formula & case & method & result \\
\hline
aqueous [FeCl6]³⁻ & octahedral, sextet & B3LYP-D4/C-PCM with no outer waters & zero-point energy 13.7 kJ/mol; harmonic wavenumber of the symmetric stretch of the bonds to Fe 243 cm-1; coordination number of Fe 6 \\
[AuCl$_{4}$]⁻ anion in water & square-planar coordination, spin singlet & B3LYP-D4/C-PCM with no outer waters & zero-point energy 11.7 kJ/mol; harmonic wavenumber of the symmetric stretch of the bonds to Au 321 cm-1; coordination number of Au 4 \\
aqueous [PbF4]²⁻ & seesaw, singlet & B3LYP-D4/C-PCM with no outer waters & zero-point energy 9.8 kJ/mol; harmonic wavenumber of the symmetric stretch of the bonds to Pb 332 cm-1; coordination number of Pb 4 \\
Cu(CN)$_{3}$²⁻ (aq) & trigonal planar, singlet, ligand bound by 3 C; ligand, in any protonation state: cyanide & B3LYP-D4/C-PCM with no outer waters & zero-point energy 56.5 kJ/mol; coordination number of Cu 3 \\
SbF$_{5}$²⁻ (aq) & dist. sq. pyramidal, mult. = 1 & B3LYP-D4/C-PCM with no outer waters & zero-point energy 17.8 kJ/mol; coordination number of Sb 5 \\
BiF$_{5}$²⁻ (aq) & dist. sq. pyramidal, mult. = 1 & B3LYP-D4/C-PCM with no outer waters & zero-point energy 15.6 kJ/mol; coordination number of Bi 5 \\
aqueous [VO3F]²⁻ & tetrahedral, singlet & B3LYP-D4/C-PCM with no outer waters & zero-point energy 27.4 kJ/mol; coordination number of V 4 \\
AuI$_{3}$²⁻ (aq) & trigonal planar, singlet & B3LYP-D4/C-PCM with no outer waters & zero-point energy 2.3 kJ/mol; harmonic wavenumber of the symmetric stretch of the bonds to Au 111 cm-1; coordination number of Au 3 \\
[CrO$_{3}$Cl]⁻ anion in water & singlet tetrahedral complex & B3LYP-D4/C-PCM with no outer waters & zero-point energy 29.0 kJ/mol; coordination number of Cr 4 \\
[MnF$_{6}$]³⁻ anion in water & octahedral geometry, quintet state & B3LYP-D4/C-PCM with no outer waters & zero-point energy 24.5 kJ/mol; harmonic wavenumber of the symmetric stretch of the bonds to Mn 478 cm-1; coordination number of Mn 6 \\
aqueous [Cu(SO4)2]³⁻ & linear, singlet, ligand bound by 2 sulfuryl O; ligand, in any protonation state: sulfate & B3LYP-D4/C-PCM with no outer waters & zero-point energy 87.3 kJ/mol; coordination number of Cu 2 \\
aqueous [SbCl6]⁻ & octahedral, singlet & B3LYP-D4/C-PCM with no outer waters & zero-point energy 18.0 kJ/mol; harmonic wavenumber of the symmetric stretch of the bonds to Sb 302 cm-1; coordination number of Sb 6 \\
MnO$_{4}$²⁻ (aq) & tetrahedral, doublet & B3LYP-D4/C-PCM with no outer waters & zero-point energy 28.2 kJ/mol; harmonic wavenumber of the symmetric stretch of the bonds to Mn 863 cm-1; coordination number of Mn 4 \\
aqueous [WF6]⁻ & octahedral, doublet & B3LYP-D4/C-PCM with no outer waters & zero-point energy 27.6 kJ/mol; harmonic wavenumber of the symmetric stretch of the bonds to W 668 cm-1; coordination number of W 6 \\
[AuBr$_{4}$]⁻ anion in water & square-planar coordination, spin singlet & B3LYP-D4/C-PCM with no outer waters & zero-point energy 7.5 kJ/mol; harmonic wavenumber of the symmetric stretch of the bonds to Au 194 cm-1; coordination number of Au 4 \\
GaF$_{5}$²⁻ (aq) & trigonal bipyramidal, S = 0 & B3LYP-D4/C-PCM with no outer waters & zero-point energy 22.7 kJ/mol; coordination number of Ga 5 \\
HfCl$_{6}$²⁻ (aq) & singlet state, octahedral geometry & B3LYP-D4/C-PCM with no outer waters & zero-point energy 15.5 kJ/mol; harmonic wavenumber of the symmetric stretch of the bonds to Hf 308 cm-1; coordination number of Hf 6 \\